Relaxed structures from a DFT study of an adatom of N on free-standing monolayer 1T-ZrSe2

They can include metastable forms and reference structures, such as a clean host or a free molecule. Learned potentials proposed many of the starting structures, and made any amorphous part.

A slab (NSe72Zr36, charge -2, net moment 1 μB), relaxed in r2SCAN+rVV10:
109
Lattice="22.7573 0 0 -11.3786 19.7084 0 0 0 19" pbc="T T F"
Se 20.787 1.137 7.442
Se 2.024 1.143 7.527
Se 17.031 1.1 7.535
Se 0.014 4.404 7.546
Se 18.941 4.409 7.535
Se 11.401 17.384 7.527
Se 7.571 17.494 7.546
Se 9.458 1.094 7.643
Se 13.249 1.099 7.598
Se 3.818 4.393 7.641
Se 11.344 4.393 7.626
Se 15.135 4.4 7.567
Se -1.898 7.684 7.588
Se 1.914 7.673 7.627
Se 13.246 7.687 7.626
Se 17.051 7.685 7.598
Se 3.799 10.945 7.64
Se -3.798 10.968 7.626
Se 0.003 10.956 7.629
Se 15.16 10.97 7.644
Se 1.892 14.227 7.629
Se 5.69 14.214 7.627
Se 9.483 14.205 7.641
Se -0.02 17.513 7.625
Se 3.774 17.51 7.587
Se 7.55 4.372 7.665
Se 5.686 7.668 7.663
Se 9.458 7.678 7.663
Se 7.58 10.949 7.663
Se 11.368 10.983 7.665
Se -1.906 14.239 7.659
Se -5.687 14.265 7.688
Se -3.819 17.5 7.688
Se 5.574 1.033 7.763
Se 13.27 14.365 7.763
Se -7.582 17.517 7.818
Zr -11.314 19.67 8.864
Zr 15.162 0.009 9.136
Zr 18.977 0.01 9.069
Zr 1.861 3.273 9.136
Zr 17.061 3.288 9.093
Zr 20.858 3.268 9.069
Zr 18.952 6.573 9.137
Zr 9.474 16.459 9.136
Zr 7.527 0.001 9.214
Zr 11.353 0 9.19
Zr 5.659 3.238 9.232
Zr 9.465 3.279 9.208
Zr 13.265 3.287 9.158
Zr -0.015 6.575 9.153
Zr 3.781 6.557 9.222
Zr 7.566 6.564 9.233
Zr 11.366 6.577 9.202
Zr 15.165 6.577 9.158
Zr -5.703 9.876 9.19
Zr -1.909 9.857 9.185
Zr 1.888 9.856 9.201
Zr 5.681 9.859 9.233
Zr 9.477 9.874 9.233
Zr 13.271 9.872 9.208
Zr -3.805 13.138 9.234
Zr -0.01 13.144 9.201
Zr 3.787 13.145 9.201
Zr -7.616 13.189 9.214
Zr 7.591 13.155 9.222
Zr 11.403 13.189 9.232
Zr -1.901 16.434 9.234
Zr 1.888 16.432 9.184
Zr 5.677 16.434 9.153
Zr -5.684 16.421 9.333
Zr -9.504 16.645 9.495
Zr -7.787 19.616 9.496
N -9.791 18.793 9.952
Se -0.038 2.114 10.602
Se 9.528 18.684 10.602
Se 15.18 2.201 10.7
Se 18.963 2.191 10.652
Se -1.916 5.443 10.678
Se 1.853 5.462 10.734
Se 13.277 5.473 10.736
Se 17.062 5.461 10.7
Se -3.801 8.74 10.734
Se 7.574 15.372 10.734
Se 1.909 18.63 10.733
Se 5.706 18.646 10.678
Se 3.709 2.235 10.827
Se 7.577 2.198 10.794
Se 11.383 2.198 10.756
Se 5.669 5.473 10.794
Se 9.481 5.474 10.779
Se -0.016 8.744 10.751
Se 3.773 8.762 10.782
Se 7.578 8.763 10.8
Se 11.378 8.76 10.779
Se 15.166 8.751 10.756
Se -5.691 12.021 10.779
Se -1.889 12.028 10.774
Se 1.891 12.047 10.766
Se 13.264 12.048 10.794
Se 5.677 12.059 10.782
Se 9.473 12.062 10.794
Se -3.745 15.301 10.836
Se 0.018 15.33 10.774
Se 3.797 15.349 10.751
Se 11.297 15.379 10.827
Se -1.877 18.626 10.778
Se -7.53 15.246 10.876
Se -5.589 18.606 10.876
Se -8.98 18.324 11.558

A slab (NSe72Zr36, net moment 1 μB), relaxed in r2SCAN+rVV10:
109
Lattice="22.7573 0 0 -11.3786 19.7084 0 0 0 19" pbc="T T F"
Se 18.895 4.418 7.447
Se 20.893 0.956 7.523
Se 17.064 1.071 7.544
Se 0.135 4.419 7.523
Se 15.142 4.383 7.544
Se -1.879 7.677 7.543
Se 17.049 7.685 7.543
Se 9.472 1.089 7.603
Se 13.268 1.089 7.576
Se 7.572 4.374 7.618
Se 11.366 4.381 7.59
Se 5.662 7.648 7.637
Se 1.925 7.667 7.618
Se 9.463 7.669 7.608
Se 13.253 7.676 7.576
Se 0.02 10.946 7.596
Se 3.796 10.945 7.626
Se -3.792 10.957 7.574
Se 7.573 10.956 7.63
Se 11.364 10.964 7.61
Se 15.162 10.959 7.59
Se -5.691 14.244 7.603
Se -1.89 14.231 7.591
Se 1.911 14.224 7.603
Se 5.695 14.231 7.627
Se 13.271 14.247 7.622
Se 9.483 14.265 7.642
Se -3.799 17.52 7.618
Se 0.005 17.514 7.591
Se 3.805 17.502 7.596
Se 7.598 17.49 7.62
Se 5.664 1.07 7.659
Se 3.679 4.308 7.741
Se -7.579 17.549 7.661
Se 11.383 17.65 7.746
Se 1.9 1.091 7.808
Zr -1.812 3.235 8.869
Zr 15.176 0.005 9.137
Zr 18.972 0.03 9.126
Zr 13.278 3.286 9.138
Zr 17.096 3.289 9.071
Zr -0.025 6.547 9.125
Zr 18.972 6.541 9.07
Zr 15.173 6.567 9.104
Zr -1.899 9.847 9.136
Zr 17.067 9.849 9.136
Zr 7.588 0.006 9.197
Zr 11.381 0.002 9.156
Zr 5.639 3.28 9.184
Zr 9.465 3.282 9.168
Zr 3.767 6.515 9.207
Zr 7.571 6.559 9.179
Zr 11.373 6.566 9.152
Zr 1.897 9.833 9.193
Zr 5.679 9.841 9.196
Zr 9.476 9.857 9.176
Zr 13.275 9.859 9.153
Zr -3.794 13.134 9.154
Zr 0.004 13.132 9.158
Zr 3.798 13.135 9.192
Zr -7.592 13.153 9.169
Zr 7.59 13.153 9.199
Zr 11.38 13.155 9.185
Zr -5.695 16.417 9.198
Zr -1.896 16.422 9.157
Zr 1.904 16.423 9.159
Zr 5.707 16.433 9.193
Zr -9.504 16.468 9.19
Zr 9.516 16.47 9.212
Zr -7.576 19.701 9.313
Zr -0.013 0.214 9.493
Zr 1.704 3.187 9.492
N -0.301 2.363 9.962
Se 19.019 2.249 10.602
Se -1.921 5.396 10.602
Se 7.616 2.189 10.75
Se 11.395 2.191 10.716
Se 15.196 2.207 10.676
Se 9.49 5.475 10.733
Se 13.29 5.479 10.701
Se 17.08 5.467 10.655
Se -3.797 8.727 10.674
Se -0.029 8.746 10.714
Se 15.175 8.743 10.7
Se 7.59 8.754 10.749
Se 11.385 8.754 10.726
Se -5.682 12.027 10.716
Se -1.898 12.03 10.714
Se 1.887 12.046 10.742
Se 13.279 12.034 10.736
Se -3.771 15.309 10.734
Se 0.005 15.324 10.721
Se 3.785 15.334 10.743
Se -1.87 18.603 10.734
Se 1.907 18.619 10.715
Se 5.685 18.643 10.715
Se 1.83 5.52 10.81
Se 5.692 5.477 10.765
Se 3.785 8.756 10.763
Se 5.688 12.043 10.759
Se 9.487 12.04 10.752
Se -7.57 15.301 10.753
Se 7.582 15.335 10.766
Se 11.377 15.324 10.771
Se -5.626 18.576 10.798
Se 9.408 18.649 10.812
Se 3.914 2.175 10.855
Se -9.409 18.516 10.857
Se 0.533 1.881 11.553

A slab (NSe72Zr36, net moment 1 μB), relaxed in HSE06:
109
Lattice="22.7534 0 0 -11.3767 19.705 0 0 0 19" pbc="T T F"
Se 18.911 4.408 7.439
Se 17.068 1.057 7.544
Se 15.145 4.374 7.506
Se -1.862 7.681 7.545
Se 13.248 7.677 7.53
Se 17.056 7.686 7.505
Se 20.895 0.954 7.552
Se 9.466 1.08 7.605
Se 13.266 1.075 7.565
Se 0.14 4.418 7.553
Se 7.561 4.373 7.619
Se 11.358 4.374 7.56
Se 1.926 7.669 7.645
Se 9.448 7.671 7.588
Se -3.778 10.964 7.565
Se 0.028 10.952 7.617
Se 7.56 10.961 7.636
Se 11.354 10.97 7.587
Se 15.163 10.966 7.559
Se -1.881 14.233 7.612
Se 1.912 14.222 7.634
Se -5.683 14.252 7.604
Se 13.266 14.255 7.617
Se -3.794 17.517 7.638
Se 0.006 17.502 7.612
Se 3.803 17.489 7.617
Se 7.595 17.487 7.644
Se 5.657 1.069 7.682
Se 5.65 7.65 7.652
Se 3.792 10.948 7.652
Se 5.688 14.231 7.652
Se 9.472 14.271 7.651
Se -7.577 17.556 7.682
Se 1.899 1.093 7.839
Se 3.674 4.311 7.768
Se 11.376 17.653 7.767
Zr -1.8 3.229 8.901
Zr 17.094 3.289 9.041
Zr 18.972 6.542 9.041
Zr 15.172 0.006 9.137
Zr 18.967 0.03 9.148
Zr 13.274 3.287 9.101
Zr -0.023 6.549 9.149
Zr 11.372 6.567 9.109
Zr 15.174 6.566 9.051
Zr -1.9 9.848 9.138
Zr 13.272 9.858 9.108
Zr 17.064 9.851 9.1
Zr 7.584 0.009 9.21
Zr 11.378 0.004 9.156
Zr 5.635 3.283 9.201
Zr 9.46 3.283 9.153
Zr 3.767 6.515 9.232
Zr 7.57 6.561 9.173
Zr 1.896 9.834 9.218
Zr 5.677 9.841 9.211
Zr 9.473 9.857 9.158
Zr -3.795 13.135 9.156
Zr 0.003 13.132 9.186
Zr 3.797 13.135 9.221
Zr -7.593 13.155 9.151
Zr 7.589 13.152 9.211
Zr 11.377 13.153 9.171
Zr -5.696 16.417 9.209
Zr -1.897 16.422 9.181
Zr 1.902 16.421 9.186
Zr 5.705 16.431 9.217
Zr -9.506 16.468 9.199
Zr 9.514 16.469 9.231
Zr -7.577 19.701 9.342
Zr -0.014 0.221 9.517
Zr 1.698 3.188 9.517
N -0.3 2.364 9.994
Se 15.189 2.223 10.65
Se 18.997 2.259 10.604
Se -1.939 5.41 10.604
Se 17.066 5.474 10.614
Se -3.811 8.725 10.65
Se 11.399 2.204 10.695
Se 9.5 5.48 10.708
Se 13.289 5.485 10.652
Se 15.168 8.739 10.651
Se -0.039 8.753 10.727
Se 7.599 8.754 10.743
Se 11.391 8.75 10.687
Se -5.69 12.016 10.694
Se -1.909 12.027 10.722
Se 9.492 12.033 10.742
Se 13.277 12.023 10.706
Se -7.571 15.288 10.749
Se -3.777 15.303 10.743
Se 0.002 15.326 10.745
Se -1.867 18.609 10.744
Se 1.904 18.63 10.721
Se 5.675 18.648 10.726
Se 7.625 2.198 10.751
Se 1.825 5.527 10.833
Se 5.701 5.481 10.774
Se 3.787 8.76 10.782
Se 1.884 12.046 10.767
Se 5.692 12.041 10.774
Se 3.784 15.336 10.767
Se 7.581 15.33 10.781
Se 11.378 15.312 10.772
Se -5.622 18.572 10.813
Se 9.4 18.645 10.832
Se 3.92 2.181 10.875
Se -9.409 18.504 10.875
Se 0.554 1.871 11.561

A slab (NSe72Zr36, charge +1), relaxed in HSE06:
109
Lattice="22.7534 0 0 -11.3767 19.705 0 0 0 19" pbc="T T F"
Se 16.953 1.176 7.556
Se 9.495 14.095 7.553
Se 7.592 17.521 7.552
Se 13.251 1.118 7.728
Se 20.938 1.073 7.703
Se 0.03 4.378 7.72
Se 15.131 4.387 7.719
Se 18.943 4.401 7.676
Se 13.246 7.647 7.738
Se -1.878 7.669 7.696
Se 1.915 7.651 7.741
Se 17.044 7.665 7.703
Se 0.011 10.948 7.709
Se 3.802 10.926 7.719
Se 7.593 10.917 7.724
Se 11.366 10.91 7.716
Se 15.161 10.928 7.701
Se -3.784 10.952 7.697
Se -5.673 14.245 7.696
Se -1.89 14.242 7.71
Se 1.895 14.232 7.685
Se 5.693 14.192 7.652
Se 13.284 14.205 7.674
Se -7.57 17.542 7.72
Se -3.793 17.538 7.744
Se -0.014 17.536 7.722
Se 3.76 17.54 7.654
Se 11.398 17.597 7.702
Se 1.872 1.081 7.841
Se 5.684 1.103 7.794
Se 9.471 1.108 7.772
Se 3.797 4.37 7.793
Se 7.57 4.37 7.801
Se 11.356 4.379 7.779
Se 5.695 7.647 7.769
Se 9.471 7.644 7.777
Zr 18.8 0.113 8.919
Zr 9.498 16.225 8.917
Zr 5.697 16.426 9.135
Zr -1.903 3.297 9.224
Zr -3.778 6.586 9.233
Zr -5.676 9.86 9.249
Zr -7.562 13.141 9.23
Zr 3.779 13.142 9.239
Zr -9.473 16.409 9.222
Zr 1.894 16.407 9.241
Zr 3.778 0 9.34
Zr 11.336 -0.002 9.308
Zr 1.889 3.271 9.339
Zr 13.254 3.291 9.333
Zr 17.036 3.358 9.258
Zr 0 6.571 9.285
Zr 3.774 6.551 9.341
Zr 11.361 6.56 9.348
Zr 15.159 6.59 9.284
Zr 5.666 9.818 9.303
Zr 9.477 9.833 9.329
Zr 13.287 9.833 9.282
Zr -1.893 9.856 9.266
Zr 1.892 9.854 9.283
Zr -3.788 13.138 9.267
Zr -0.007 13.133 9.269
Zr 7.539 13.071 9.253
Zr 11.426 13.074 9.254
Zr -5.686 16.419 9.286
Zr -1.897 16.416 9.286
Zr -3.817 19.698 9.344
Zr 3.713 19.699 9.257
Zr 5.685 3.282 9.382
Zr 9.47 3.281 9.358
Zr 7.577 6.561 9.356
Zr 11.328 19.677 9.454
Se 18.941 2.083 10.711
Se 7.669 15.413 10.678
Se 11.274 15.361 10.709
Se 5.807 18.639 10.679
Se 15.195 2.173 10.822
Se -1.924 5.473 10.813
Se 17.081 5.47 10.828
Se -3.792 8.758 10.816
Se -0.008 8.765 10.839
Se 15.182 8.766 10.843
Se -5.689 12.043 10.816
Se -1.891 12.045 10.83
Se 1.911 12.061 10.826
Se 5.695 12.081 10.833
Se 9.48 12.073 10.818
Se 13.277 12.058 10.826
Se -7.6 15.302 10.812
Se -3.791 15.315 10.841
Se 0.024 15.329 10.827
Se 3.847 15.357 10.767
Se 1.933 18.596 10.837
Se 3.774 2.179 10.918
Se 7.586 2.175 10.921
Se 11.385 2.174 10.893
Se -0.079 2.314 10.899
Se 1.872 5.493 10.888
Se 5.676 5.483 10.919
Se 9.482 5.476 10.917
Se 13.293 5.48 10.879
Se 3.786 8.783 10.875
Se 7.575 8.774 10.89
Se 11.391 8.773 10.877
Se -9.412 18.479 10.899
Se -5.684 18.58 10.889
Se -1.878 18.592 10.878
Se 9.329 18.523 11.15
N 10.82 19.384 11.448

A slab (NSe72Zr36, net moment 1 μB), relaxed in HSE06:
109
Lattice="22.7534 0 0 -11.3767 19.705 0 0 0 19" pbc="T T F"
Se 1.949 1.128 7.444
Se 5.714 1.096 7.517
Se -0.031 4.395 7.55
Se 3.805 4.402 7.522
Se 11.34 17.378 7.546
Se -7.587 17.483 7.539
Se 9.499 1.096 7.57
Se 13.295 1.093 7.621
Se 20.719 1.136 7.552
Se 7.61 4.393 7.552
Se 11.406 4.386 7.603
Se 18.932 4.382 7.646
Se -1.922 7.662 7.614
Se 1.887 7.674 7.57
Se 5.697 7.676 7.574
Se 9.502 7.68 7.602
Se 13.293 7.672 7.641
Se 17.064 7.659 7.649
Se -3.808 10.935 7.621
Se -0.012 10.945 7.6
Se 15.167 10.944 7.643
Se 3.791 10.962 7.6
Se 7.592 10.965 7.618
Se 11.383 10.983 7.649
Se -5.701 14.207 7.603
Se -1.902 14.22 7.596
Se 1.9 14.233 7.623
Se 13.261 14.203 7.634
Se -3.785 17.503 7.56
Se 0.015 17.507 7.597
Se 15.206 4.364 7.657
Se 5.683 14.271 7.671
Se 3.825 17.493 7.672
Se 17.184 1.029 7.767
Se 9.481 14.369 7.759
Se 7.583 17.516 7.832
Zr 11.28 19.649 8.899
Zr 3.763 0.005 9.045
Zr 7.583 0.003 9.107
Zr 1.886 3.256 9.051
Zr 5.684 3.281 9.072
Zr 9.485 3.282 9.129
Zr 0.005 6.564 9.141
Zr 3.794 6.566 9.116
Zr 7.585 6.573 9.13
Zr -5.69 16.426 9.127
Zr -1.896 16.425 9.144
Zr -9.486 16.45 9.139
Zr 11.398 -0.001 9.155
Zr 15.223 -0.001 9.197
Zr 17.091 3.231 9.234
Zr -1.873 3.265 9.151
Zr 13.287 3.276 9.183
Zr 18.962 6.549 9.215
Zr 11.384 6.573 9.172
Zr 15.181 6.557 9.214
Zr -1.898 9.847 9.174
Zr 1.9 9.85 9.152
Zr 5.698 9.871 9.156
Zr 9.481 9.869 9.177
Zr 13.269 9.868 9.208
Zr 17.061 9.85 9.211
Zr -3.798 13.137 9.168
Zr 0.002 13.137 9.163
Zr 3.801 13.133 9.196
Zr 15.153 13.147 9.204
Zr 7.611 13.185 9.191
Zr 11.344 13.185 9.223
Zr 1.897 16.429 9.196
Zr 5.68 16.416 9.33
Zr 9.495 16.64 9.509
Zr 7.782 19.608 9.513
N 9.781 18.782 9.991
Se 0.04 2.122 10.608
Se 3.789 2.185 10.627
Se -9.517 18.675 10.602
Se 7.569 2.195 10.668
Se 11.362 2.191 10.719
Se 1.912 5.442 10.66
Se -1.858 5.469 10.728
Se 5.688 5.455 10.671
Se 9.469 5.466 10.706
Se 0.011 8.747 10.717
Se 3.791 8.738 10.699
Se 7.581 8.745 10.717
Se 11.368 8.753 10.748
Se -1.897 12.044 10.729
Se 1.879 12.023 10.731
Se 5.674 12.01 10.744
Se -3.799 15.343 10.708
Se -0.028 15.323 10.729
Se -7.57 15.362 10.715
Se -5.709 18.637 10.65
Se -1.916 18.618 10.693
Se 1.859 18.613 10.745
Se 15.16 2.192 10.777
Se 19.033 2.24 10.833
Se 13.263 5.469 10.752
Se 17.073 5.476 10.783
Se -3.78 8.766 10.759
Se 15.169 8.76 10.771
Se 9.48 12.033 10.769
Se 13.279 12.05 10.773
Se -5.678 12.053 10.753
Se 3.726 15.288 10.8
Se 11.458 15.361 10.824
Se 7.512 15.22 10.865
Se 5.562 18.598 10.869
Se 8.926 18.287 11.556

A slab (NSe72Zr36, net moment 1 μB), relaxed in HSE06:
109
Lattice="22.7534 0 0 -11.3767 19.705 0 0 0 19" pbc="T T F"
Se 9.47 14.128 7.708
Se 13.282 14.128 7.705
Se 1.923 1.104 7.843
Se 20.83 1.103 7.842
Se 0 4.421 7.759
Se 3.845 4.392 7.832
Se 18.907 4.392 7.829
Se 9.484 7.6 7.84
Se 13.268 7.599 7.837
Se -1.911 7.696 7.782
Se 1.911 7.697 7.784
Se 5.716 7.658 7.821
Se 17.036 7.658 7.818
Se 11.375 10.846 7.767
Se 7.581 10.917 7.801
Se 15.171 10.916 7.796
Se -3.8 10.972 7.815
Se 0.001 10.991 7.817
Se 3.8 10.972 7.819
Se -5.686 14.251 7.819
Se 5.685 14.251 7.824
Se 11.376 17.581 7.813
Se 5.702 1.103 7.909
Se 17.049 1.103 7.907
Se 7.596 4.336 7.914
Se 11.376 4.323 7.932
Se 15.156 4.336 7.912
Se -1.897 14.274 7.859
Se 1.898 14.274 7.861
Se 0 17.544 7.941
Se -7.601 17.559 7.856
Se -3.794 17.557 7.924
Se 3.794 17.556 7.926
Se 7.6 17.558 7.858
Se 9.465 1.075 7.967
Se 13.287 1.075 7.968
Zr 9.515 16.28 9.202
Zr 13.238 16.279 9.199
Zr -1.89 3.354 9.337
Zr 1.888 3.355 9.339
Zr 0 6.624 9.333
Zr 11.376 13.042 9.293
Zr 0 0.119 9.421
Zr 3.84 0.091 9.384
Zr 18.91 0.092 9.38
Zr 11.376 6.543 9.446
Zr -3.784 6.593 9.362
Zr 3.784 6.593 9.365
Zr 7.589 6.57 9.428
Zr 15.163 6.571 9.425
Zr -5.681 9.839 9.37
Zr 5.68 9.84 9.375
Zr 9.477 9.812 9.368
Zr 13.275 9.812 9.366
Zr -1.899 9.882 9.362
Zr 1.898 9.882 9.364
Zr -3.796 13.149 9.394
Zr 3.795 13.149 9.399
Zr 7.567 13.085 9.361
Zr 15.186 13.084 9.356
Zr 0 13.151 9.415
Zr -5.724 16.414 9.409
Zr 5.724 16.415 9.412
Zr 11.376 -0.001 9.531
Zr 5.691 3.333 9.492
Zr 9.478 3.28 9.522
Zr 13.274 3.28 9.521
Zr 17.06 3.334 9.491
Zr -1.908 16.417 9.468
Zr 1.907 16.417 9.47
Zr -3.781 19.694 9.554
Zr 3.779 19.694 9.554
Se 11.378 15.225 10.822
Se -0.001 2.38 10.919
Se -1.887 5.525 10.917
Se 1.885 5.525 10.92
Se -3.786 8.782 10.932
Se -0.001 8.78 10.917
Se 3.785 8.781 10.935
Se -5.707 12.044 10.944
Se 5.707 12.045 10.95
Se 9.493 12.019 10.904
Se 13.261 12.018 10.902
Se -7.665 15.314 10.896
Se 7.665 15.315 10.899
Se 3.737 2.204 10.978
Se 19.015 2.205 10.976
Se 5.654 5.514 11
Se 9.471 5.499 11.034
Se 13.283 5.499 11.032
Se 17.098 5.514 10.998
Se 7.579 8.769 10.957
Se 11.377 8.767 10.954
Se 15.175 8.769 10.954
Se -1.906 12.047 10.958
Se 1.904 12.047 10.96
Se -3.837 15.32 10.986
Se -0.001 15.318 11.013
Se 3.836 15.321 10.989
Se -5.802 18.6 11.021
Se 5.802 18.603 11.021
Se 7.555 2.205 11.07
Se 11.377 2.193 11.086
Se 15.197 2.206 11.069
Se -9.644 18.302 11.144
Se 9.648 18.302 11.15
Se -1.914 18.59 11.089
Se 1.913 18.591 11.091
N 11.378 19.068 11.295

A slab (NSe72Zr36, charge -1), relaxed in HSE06:
109
Lattice="22.7534 0 0 -11.3767 19.705 0 0 0 19" pbc="T T F"
Se 1.964 1.134 7.445
Se 5.726 1.098 7.518
Se 20.73 1.137 7.548
Se -0.017 4.402 7.548
Se 3.814 4.41 7.518
Se 7.622 4.4 7.544
Se 11.35 17.384 7.548
Se -7.573 17.489 7.549
Se 9.511 1.097 7.575
Se 13.303 1.094 7.627
Se 11.418 4.393 7.599
Se 18.943 4.39 7.64
Se -1.91 7.673 7.619
Se 1.896 7.686 7.576
Se 5.705 7.688 7.574
Se 9.513 7.692 7.599
Se 13.305 7.682 7.64
Se -3.796 10.945 7.636
Se -0.001 10.955 7.621
Se 3.798 10.972 7.618
Se 7.599 10.974 7.627
Se -5.687 14.215 7.62
Se -1.89 14.227 7.621
Se 1.908 14.239 7.65
Se 13.273 14.21 7.642
Se -3.772 17.504 7.577
Se 0.024 17.508 7.619
Se 15.215 4.37 7.653
Se 17.075 7.669 7.651
Se 11.392 10.992 7.654
Se 15.179 10.953 7.651
Se 5.688 14.273 7.688
Se 3.828 17.495 7.688
Se 17.19 1.032 7.765
Se 9.489 14.372 7.767
Se 7.588 17.517 7.836
Zr 11.295 19.657 8.896
Zr 3.774 0.011 9.052
Zr 7.593 0.009 9.113
Zr -1.862 3.271 9.141
Zr 1.897 3.263 9.052
Zr 5.694 3.288 9.063
Zr 9.495 3.287 9.122
Zr 0.014 6.57 9.142
Zr 3.804 6.572 9.112
Zr 7.594 6.579 9.122
Zr -5.68 16.433 9.144
Zr -9.475 16.457 9.144
Zr 11.408 0.003 9.167
Zr 15.234 0.004 9.203
Zr 17.1 3.237 9.226
Zr 13.296 3.281 9.18
Zr -3.782 6.554 9.212
Zr 11.393 6.578 9.167
Zr 15.191 6.563 9.21
Zr -5.682 9.856 9.218
Zr -1.89 9.853 9.188
Zr 1.909 9.856 9.168
Zr 5.706 9.878 9.166
Zr 9.489 9.874 9.18
Zr 13.279 9.874 9.21
Zr -3.789 13.142 9.188
Zr 0.01 13.143 9.188
Zr 3.809 13.138 9.221
Zr -7.592 13.153 9.214
Zr 7.62 13.191 9.203
Zr 11.353 13.191 9.227
Zr -1.887 16.431 9.169
Zr 1.905 16.435 9.222
Zr 5.688 16.42 9.34
Zr 9.503 16.648 9.51
Zr 7.79 19.611 9.509
N 9.786 18.79 9.983
Se 0.047 2.129 10.603
Se 3.8 2.195 10.624
Se -9.51 18.682 10.604
Se 7.578 2.205 10.663
Se 11.37 2.202 10.717
Se 1.921 5.446 10.657
Se -1.852 5.469 10.724
Se 5.699 5.46 10.663
Se 9.477 5.472 10.697
Se 13.271 5.475 10.746
Se 0.017 8.745 10.726
Se 3.801 8.737 10.705
Se 7.591 8.745 10.717
Se 11.376 8.756 10.746
Se -1.892 12.044 10.748
Se -3.795 15.347 10.728
Se -7.566 15.366 10.725
Se -5.7 18.646 10.658
Se -1.91 18.629 10.706
Se 15.17 2.202 10.774
Se 19.044 2.244 10.824
Se 17.081 5.478 10.777
Se -3.774 8.764 10.764
Se 15.175 8.761 10.771
Se 1.886 12.023 10.753
Se 5.685 12.011 10.758
Se 9.491 12.037 10.774
Se -5.674 12.054 10.765
Se 13.284 12.053 10.778
Se -0.022 15.327 10.754
Se 3.736 15.293 10.82
Se 11.465 15.37 10.826
Se 1.868 18.623 10.759
Se 7.523 15.23 10.874
Se 5.574 18.605 10.874
Se 8.942 18.3 11.555

A slab (NSe72Zr36, charge -1, net moment 2 μB), relaxed in HSE06:
109
Lattice="22.7534 0 0 -11.3767 19.705 0 0 0 19" pbc="T T F"
Se 1.978 1.142 7.071
Se 9.482 1.105 7.14
Se 16.987 1.141 7.072
Se 0.016 4.385 7.133
Se 18.948 4.385 7.133
Se -1.894 7.665 7.124
Se 1.906 7.664 7.144
Se 5.698 7.659 7.14
Se 13.266 7.659 7.14
Se 17.059 7.664 7.144
Se -3.791 10.948 7.138
Se 0.002 10.948 7.138
Se 3.798 10.941 7.145
Se 15.167 10.941 7.144
Se 9.482 14.139 7.072
Se -5.686 14.231 7.124
Se -1.895 14.232 7.139
Se 1.897 14.231 7.124
Se 5.693 14.216 7.133
Se 13.271 14.217 7.133
Se -7.571 17.526 7.133
Se -3.787 17.523 7.144
Se -0.003 17.523 7.144
Se 3.782 17.526 7.133
Se 5.708 1.111 7.152
Se 13.256 1.111 7.152
Se 20.859 1.066 7.165
Se 3.817 4.388 7.152
Se 7.591 4.382 7.166
Se 11.373 4.382 7.165
Se 15.148 4.387 7.152
Se 9.482 7.658 7.166
Se 7.59 10.924 7.152
Se 11.374 10.924 7.152
Se 7.611 17.53 7.165
Se 11.353 17.531 7.165
Zr 0.181 0.105 8.599
Zr 18.784 0.104 8.599
Zr 9.482 16.213 8.599
Zr 3.858 0.001 8.722
Zr 7.603 0.002 8.715
Zr 11.361 0.002 8.715
Zr 15.106 0.001 8.722
Zr -1.894 3.285 8.669
Zr 1.931 3.341 8.723
Zr 5.705 3.293 8.734
Zr 9.482 3.291 8.735
Zr 13.26 3.293 8.734
Zr 17.034 3.34 8.722
Zr -3.785 6.574 8.695
Zr -0.003 6.574 8.695
Zr 3.804 6.583 8.715
Zr 7.591 6.566 8.735
Zr 11.373 6.565 8.735
Zr 15.16 6.583 8.715
Zr 5.683 9.837 8.715
Zr 9.482 9.836 8.735
Zr 13.282 9.837 8.715
Zr -5.683 9.855 8.7
Zr -1.894 9.855 8.703
Zr 1.894 9.855 8.7
Zr -7.576 13.139 8.695
Zr -3.789 13.136 8.703
Zr 0 13.136 8.703
Zr 3.787 13.139 8.695
Zr 7.554 13.08 8.723
Zr 11.41 13.081 8.723
Zr -9.48 16.422 8.67
Zr -5.685 16.415 8.695
Zr -1.895 16.417 8.7
Zr 1.896 16.414 8.695
Zr 5.69 16.421 8.67
Se 0.011 2.184 10.238
Se 18.953 2.183 10.237
Se 7.597 15.321 10.238
Se 11.367 15.321 10.237
Se -9.479 18.623 10.237
Se 5.691 18.623 10.237
Se 9.482 18.611 10.16
Se 3.803 2.195 10.279
Se 7.589 2.182 10.292
Se 11.376 2.182 10.292
Se 15.161 2.195 10.279
Se -1.894 5.461 10.253
Se 1.892 5.484 10.295
Se 5.685 5.48 10.292
Se 9.482 5.474 10.312
Se 13.28 5.48 10.292
Se 17.072 5.484 10.294
Se -3.789 8.757 10.263
Se 0 8.757 10.263
Se 3.783 8.765 10.279
Se 7.578 8.759 10.292
Se 11.386 8.76 10.292
Se 15.182 8.764 10.278
Se -5.687 12.044 10.263
Se -1.894 12.042 10.275
Se 1.898 12.044 10.263
Se 5.679 12.042 10.295
Se 9.482 12.031 10.28
Se 13.286 12.042 10.294
Se -7.594 15.333 10.254
Se -3.792 15.326 10.263
Se 0.003 15.326 10.264
Se 3.806 15.333 10.254
Se -5.681 18.601 10.294
Se -1.894 18.598 10.278
Se 1.892 18.601 10.294
N 9.473 18.619 11.929
